First-principles data

r2SCAN+rVV10 run on α-cristobalite SiO₂(101) with 4.9 single Si-OH groups per nm², reaction O-GeCl3* + Sb(SiMe3)3 → O-GeCl2(Sb(SiMe3)2)* + SiMe3Cl (ligand swap with a co-reactant; following O-H* + GeCl4 → O-GeCl3* + HCl; the grafted Ge is bonded to one O of the surface), slab model with a 1.63 nm² lateral cell finished: length of the newly formed Ge-Sb bond in the product = 2.59 Å